Simulation summary

AgMnSe2 (P-3m1), (11-20) surface, 5.6 Å film by r2SCAN+rVV10 -> magnetization M 1.00 Bohr magnetons per atom
(100)-oriented Co1 Fe1 Pt2 surface (I4/mmm), film thickness 3.8 Å by BEEF-vdW -> magnetization M 1.50 Bohr magnetons per atom
(010)-oriented Ni1 O4 Rb4 surface (C2/m), film thickness 6.3 Å by r²SCAN -> magnetization M 0.22 Bohr magnetons per atom
CaFeO2Cl (C2/m), (100) surface, 18.7 Å film by GGA-PBEsol (remark: not the ground state) -> magnetization M 0.73 Bohr magnetons per atom
gadolinium vanadate (I41/amd) by HSE06 -> magnetization M 1.17 Bohr magnetons per atom
Hf1 Mg3 Mn2 N6 (C2/m) by WC (remark: not the ground state) -> magnetization M 0.50 Bohr magnetons per atom
(110)-oriented Fe5 Ir1 surface (P4/mmm), film thickness 7.9 Å by GGA-PBEsol -> magnetization M 2.15 Bohr magnetons per atom
Mn1 Ni1 Sn4 (I422) by GGA-PBEsol -> magnetization M 0.31 Bohr magnetons per atom
NpCl3 (P63/m), (0001) surface, 10.5 Å film by GGA-PBEsol -> magnetization M 1.00 Bohr magnetons per atom
Br3 Rb1 V1 (P63/mmc) by GGA-PBEsol -> magnetization M 0.60 Bohr magnetons per atom
(110)-oriented Co1 Cr1 P2 surface (Pmc21), film thickness 8.2 Å by v2-sregTM -> magnetization M 0.53 Bohr magnetons per atom
(11-20)-oriented Ni1 Si2 Ti1 V2 surface (R-3m), film thickness 5.5 Å by GGA-PBEsol -> magnetization M 0.48 Bohr magnetons per atom
Cu4Ni2SiGeO10 (Cm) by r²SCAN (remark: doubtful) -> magnetization M 0.44 Bohr magnetons per atom
Co4 Pd1 (R-3m) by r²SCAN -> magnetization M 1.55 Bohr magnetons per atom
(100)-oriented Al2 B2 Co1 Mn2 surface (Cmmm), film thickness 5.7 Å by HSE12s -> magnetization M 1.10 Bohr magnetons per atom
O5 Rh1 W1 (Pmma) by AM05 -> magnetization M 0.04 Bohr magnetons per atom
(001)-oriented Cr4 S8 Sn1 surface (F-43m), film thickness 5.0 Å by HSEsol -> magnetization M 0.92 Bohr magnetons per atom
Fe1 Mo1 Ni1 Pt1, (100)-cut slab, roughly 7 Å in thickness, outermost Fe sites occupied by Ru by optPBE-vdW (remark: doubtful) -> magnetization M 0.22 Bohr magnetons per atom
Ba1 O8 Ru1 V2 (P-3m1) by r2SCAN+D3(BJ)-ATM -> magnetization M 0.17 Bohr magnetons per atom
(100)-oriented Hf1 O6 Ta1 V1 surface (P42nm), film thickness 7.1 Å by r²SCAN -> magnetization M 0.22 Bohr magnetons per atom
(101)-oriented Ni3 Pt2 surface (I4/mmm), film thickness 5.3 Å by r²SCAN -> magnetization M 0.71 Bohr magnetons per atom
Cr2ZnC (R-3m), (11-20) surface, 7.0 Å film by r²SCAN -> magnetization M 1.23 Bohr magnetons per atom
(001)-oriented Ba2 Mn1 O4 surface (I4/mmm), film thickness 13.1 Å by r2SCAN+rVV10 (remark: not the ground state) -> magnetization M 0.43 Bohr magnetons per atom
(0001)-oriented Fe2 Ni7 surface (P-31m), film thickness 18.1 Å by HSE06 (remark: doubtful: the cells may be in different spin or electronic states, so their differences needn't come from the stated change) -> magnetization M 1.33 Bohr magnetons per atom